Na3TeF (space group Pm-3m), -2.4% biaxial strain in the (001) plane by DFT-PBEsol → calculated band gap 2.3 eV
YAlO2S (space group P4mm, tetragonal) by RS-DDH → calculated band gap 5.3 eV